When Si4N4SO (Cm) is calculated with hybrid DFT (HSE06), the mean Si–neighbor distance (3 nearest neighbors) is 1.713 Å.